DFT results

| formula | symmetry | system | functional | remark | formation energy [eV atom⁻¹] | experiment |
|---|---|---|---|---|---|---|
| AuGaAl | F-43m | - | DFT-PBEsol | - | -0.36 | - |
| double perovskite AgCs2F6In | - | - | r²SCAN+D3(BJ)+SOC | - | -2.66 | - |
| FeCo2Pt3Ni2 intermetallic | P4mm, No. 99 | - | MACE-MPA-0 (machine-learned potential) | - | -0.08 | - |
| TaNb3Sb4 | Pmm2 | - | MACE-MPA-0 (machine-learned potential) | - | -0.08 | - |
| AlCZr2 MAX phase | - | - | DFT (LDA) | doubtful: it includes the strain energy of another functional's geometry | -0.72 | - |
| HfSSe3W | P3m1, No. 156 | - | DFT (LDA) | doubtful: it includes the strain energy of another functional's geometry | -0.93 | - |
| Ge2Au2Te5 | P3m1 | P3m1 order with 14% unlike pairs | PET-MAD-S 1.6 (machine-learned potential) | - | -0.02 | - |
| MgCu2-type Al2Sc | - | - | DFT (LDA) | - | -0.51 | formation enthalpy = -141.6 kJ/mol, or -0.4892 eV/atom (reaction calorimetry) |
| BiGeS7Sb3 | P3m1, No. 156 | - | DFT (LDA) | - | -0.36 | - |
| Sr2TiCrTe6 (strontium titanium chromium telluride) | P-3m1, No. 164 | - | DFT-PBE | - | -0.84 | - |
| hexagonal rhenium diboride | - | - | DFT-PBEsol | doubtful: it includes the strain energy of another functional's geometry | -0.46 | - |
| gallium(II) sulfide | R-3m, No. 166 | - | PET-OMat-S (machine-learned potential) | doubtful: it includes the strain energy of another functional's geometry | -0.63 | GaS (P63/mmc): formation enthalpy = -209.3 kJ/mol (298 K) |
| In6Se7 (indium selenide) | P2_1/m, No. 11 | - | AM05 | doubtful: it includes the strain energy of another functional's geometry | -0.47 | - |
| TaWO4 (tantalum tungsten oxide) | Cmmm, No. 65 | - | DFT-PBE | - | -2.19 | - |
| Cs2HgO6S2 | R-3m, No. 166 | - | MACE-MPA-0+D3(BJ) (machine-learned potential) | - | -1.59 | - |
| tetragonal bismuth titanate | - | initial structure: I4/mmm | DFT-PBE | - | -2.07 | - |
| germanium diselenide | Fdd2, No. 43 | - | DFT (r2SCAN) | doubtful: it includes the strain energy of another functional's geometry | -0.30 | GeSe2 (phase not stated): formation enthalpy = -93.2 kJ/mol (298.15 K) |
| Lu2ScAlO6 (lutetium scandium aluminum oxide) | I4/m, No. 87 | - | r²SCAN+rVV10 | doubtful: it includes the strain energy of another functional's geometry | -3.65 | - |
| WMo3N4 (tungsten molybdenum nitride) | P-6m2, No. 187 | - | DFT-PBE | doubtful: it includes the strain energy of another functional's geometry | -0.32 | - |
| Sr2ZrTiO6 (strontium zirconium titanium oxide) | Fm-3m, No. 225 | - | DFT (LDA) | doubtful: it includes the strain energy of another functional's geometry | -3.57 | - |
| As5B3Ga2 | R3m, No. 160 | - | optB88-vdW | - | 0.08 | - |
| InSn intermetallic | R-3m, No. 166 | - | revPBE | doubtful: it includes the strain energy of another functional's geometry | 0.07 | - |
| S2SeSn4Te | Pmmm, No. 47 | - | DFT-PBE | - | -0.34 | - |
| TiTaAl6 intermetallic | C2/m, No. 12 | - | DFT-PBEsol | - | -0.37 | - |
| cubic gallium phosphide | - | - | DFT (r2SCAN) | - | -0.52 | formation enthalpy = -24.8 kcal/mol (sphalerite, 298 K, from cell with red phosphorus, emf) |
| BaTaO3 (barium tantalum oxide) | Pm-3m, No. 221 | - | DFT-PBE | - | -2.90 | - |
| Ca2AgSn intermetallic | Amm2, No. 38 | - | revPBE+D3(BJ) | doubtful: it includes the strain energy of another functional's geometry | -0.49 | - |
| Ge2Pd3PtSi2 | Pm, No. 6 | - | DFT (r2SCAN) | doubtful: it includes the strain energy of another functional's geometry | -0.50 | - |
| HfSnSe4 | Cmmm | - | DFT-PBEsol | doubtful: it includes the strain energy of another functional's geometry | -0.65 | - |
| MgNiO2 (magnesium nickel oxide) | R-3m, No. 166 | - | DFT-PBEsol | - | -1.67 | - |
| LaRuFe2O6 (lanthanum ruthenium iron oxide) | R3, No. 146 | - | WC | doubtful: it includes the strain energy of another functional's geometry | -1.69 | - |
| LiSScTe | Pmm2, No. 25 | - | DFT-PBEsol | - | -1.33 | - |